DFT results

formula  symmetry  system  method  remark  result
ZrTi2Pd5  Imm2  -  PET-OMat-S (machine-learned potential)  -  highest Γ-point phonon frequency of the simulation cell 235.3 1/cm
AgAsO$_3$(110) surface  C2/m  slab thickness = 8.2 Å  HISS  -  CBM depth below vacuum 3.60 eV
Ca$_5$Ag intermetallic  P4/mmm  (110) facet, slab thickness = 10.7 Å  r²SCAN  -  nearest-neighbor distance averaged over all atoms 3.441 Å; film thickness t from the outermost nuclear positions 8.248 Å; smallest interatomic separation 3.033 Å
TiNb intermetallic  -  film with its surfaces parallel to the (110) planes, ca. 10 Å thick, outermost niobium exchanged for tantalum  r²SCAN  -  average DOS within approximately ±0.2 eV of the Fermi level 1.630 states/eV per atom
NaLi2MoF6  R-3  O substituting for F, 1 in 24  HSE06  -  lattice parameter along the a axis 5.331 Å; unit cell dimension c 14.82 Å; doped-site bond distance d$_{avg}$, averaged over the 4 nearest neighbours 2.075 Å; per-atom volume change ΔV/V$_0$ -0.392 %
ordered Mg$_{0.5}$Zn$_{0.5}$S$_{0.625}$Te$_{0.375}$  P3m1  As on the Te site (site 3 of 3), site fraction 1/9  r²SCAN  -  lattice parameter along the a axis 4.068 Å; unit cell dimension c 27.10 Å; doped-site bond distance d$_{avg}$, averaged over the 4 nearest neighbours 2.471 Å; per-atom volume change ΔV/V$_0$ -1.349 %
Ag12Zn3Ga  P4/mmm  neutral Zn-on-Ag antisite (site 1 of 5), 32-atom cell  r²SCAN  -  avg. 1NN radial relaxation around the defect (+ outward, − inward) -0.034 Å; maximum host-atom displacement Δr$_{max}$ 0.056 Å
MgGa$_3$ intermetallic  Pm-3m  neutral interstitial Ga, supercell of 32 atoms  GGA-PBEsol  doubtful  average DOS within approximately ±0.4 eV of the Fermi level 0.375 states/eV per atom
Pd3Sb2S2  I213  -  rSCAN  -  average DOS within approximately ±0.4 eV of the Fermi level 0.269 states/eV per atom
U2O2Cl5  Cmmm  -  MACE-MPA-0 (machine-learned potential)  -  volume per atom 27.4 Å³ per atom
MgHgZn2Se4  Cm  Ag substituting for Hg, 1 in 4  GGA-PBEsol  -  substitution energy E$_{sub}$ 0.85 eV
Rh$_2$CoSn intermetallic  I4/mmm  -  GGA-PBEsol  -  enthalpy of formation -0.21 eV atom⁻¹
M-type GdTaO4  C2/c  (110) surface, 14.4 Å film  HSEsol  -  net magnetization 1.17 μB/atom
Ta$_2$V$_3$Ni intermetallic  R-3m  neutral Ta vacancy defect, supercell of 24 atoms  HSE06  -  average DOS within approximately ±0.4 eV of the Fermi level 0.755 states/eV per atom
Ti$_3$AuC (titanium gold carbide)  Pm-3m  neutral C vacancy defect, relative to the pure elements, supercell of 40 atoms  GGA-PBEsol  doubtful  formation enthalpy 2.53 eV
Sr$_3$Fe$_2$CoO$_9$ (strontium iron cobalt oxide)  P-3m1  -  r2SCAN+rVV10  -  average DOS within approximately ±0.4 eV of the Fermi level 0.245 states/eV per atom; spin polarization P close to the Fermi level -33.77 %; maximum atom-resolved spin moment 3.039 Bohr magnetons